{"compound": "pair of bare Ru(0001) and, as its reference, amorphous SiO2 with 4.1 OH/nm²", "system": "initial uptake of triethylaluminium after the inhibitor aniline (100 Pa; a layer with a one-molecule gap in each cell wherever it stays), P_prec = 10 Pa", "method": "transition-state theory on rev-vdW-DF2//r²SCAN+rVV10 (no better than guessing on published processes)", "remark": "this method missed its lab check on sticking probabilities; first steps on ideal surfaces, not a film's selectivity; one patch of a glass that a learned potential made; the slab has a lower form; this approach missed its lab check on selectivity; uptake on Ru(0001) may be too high", "log10 of the uptake rate on Ru(0001) over that on SiO2 (150 °C)": 0.0, "log10 of the uptake rate on Ru(0001) over that on SiO2 (250 °C)": 0.0, "log10 of the uptake rate on Ru(0001) over that on SiO2 (350 °C)": -0.1}